BaPd2Si in R-3m, No. 166 was studied in r2SCAN+rVV10, where its enthalpy of formation equals -0.71 eV/atom.
Within DFT-PBEsol, RbNaAuBi in Ama2, No. 40 is found to have an enthalpy of formation of -0.32 eV/atom.
Within optB88-vdW, HfSc2Ru3 in P4/mmm, No. 123 (remark: doubtful: it includes the strain energy of another functional's geometry) is found to have an enthalpy of formation of -0.73 eV/atom.
Na2Mg2PAs in P4mm, No. 99 was studied in SCAN (remark: doubtful: it includes the strain energy of another functional's geometry), where its enthalpy of formation equals -0.76 eV/atom.
HfZr2Co3Ni3Ga3 in Imm2, No. 44 was studied in DFT-r2SCAN (remark: doubtful), where its enthalpy of formation equals -0.51 eV/atom.
Within LAK, Sc2ZrN3 in Immm, No. 71 (remark: doubtful: it includes the strain energy of another functional's geometry) is found to have an enthalpy of formation of -2.05 eV/atom.
Within DFT-PBEsol, CrMo2Pt6Zn3 in Cmmm, No. 65 (remark: not the ground state) is found to have an enthalpy of formation of -0.42 eV/atom.
As2OSe2 in C2/m, No. 12 was studied in HSE06+D3(BJ), where its enthalpy of formation equals -0.34 eV/atom.
Within PET-OMAD-S (machine-learned potential), Pb8Si7C in R3m, No. 160 is found to have an enthalpy of formation of 0.61 eV/atom.
Within DFT-HSE06, W6RhNi in Pm-3 is found to have an enthalpy of formation of 0.20 eV/atom.
Within DFT-PBEsol, Ti4ZnCoN2 in Amm2, No. 38 is found to have an enthalpy of formation of -1.14 eV/atom.
W8NbMo in P-1, No. 2 was studied in DFT-PBEsol, where its enthalpy of formation equals -0.03 eV/atom.
Within DFT-HSE06, Y2CuGa in Fm-3m, No. 225 (remark: doubtful: it includes the strain energy of another functional's geometry) is found to have an enthalpy of formation of -0.51 eV/atom.
Within r2SCAN+SOC, Zr2Ti3VC6 in P4/mmm, No. 123 is found to have an enthalpy of formation of -0.87 eV/atom.
orthorhombic Bi2SiO5 in Cmc2_1, No. 36 was studied in MACE-MPA-0+D3(BJ) (machine-learned potential), where its enthalpy of formation equals -2.10 eV/atom.
Within DFT-r2SCAN, Au4CaSb2 in R-3m, No. 166 is found to have an enthalpy of formation of -0.32 eV/atom.
Within DFT-PBEsol, Co2ZnGe2 in P-3m1 is found to have an enthalpy of formation of -0.20 eV/atom.
Within PET-OMat-S (machine-learned potential), Mn2CoPt9 in P-3m1, No. 164 (remark: not the ground state) is found to have an enthalpy of formation of -0.26 eV/atom.
Within DFT-r2SCAN, Pt7Cu in Fm-3m, No. 225 is found to have an enthalpy of formation of -0.08 eV/atom.
CuAgAl2Se2Te2 in P1, No. 1 was studied in DFT-HSE06, where its enthalpy of formation equals -0.63 eV/atom.
Within PET-MAD-S 1.6 (machine-learned potential), CdAl4As4S in R3m is found to have an enthalpy of formation of -0.67 eV/atom.
Al5N4P in Imm2, No. 44 was studied in PET-OMAD-S (machine-learned potential), where its enthalpy of formation equals -1.15 eV/atom.
Fe2Pt3Ni in C2/m was studied in rev-vdW-DF2 (remark: doubtful: it includes the strain energy of another functional's geometry), where its enthalpy of formation equals -0.18 eV/atom.
MnFe3Co2Ni2 in C222 was studied in DFT-r2SCAN (remark: doubtful: it relaxed to a cell whose proportions differ from the given one's by over 8%), where its enthalpy of formation equals -0.05 eV/atom.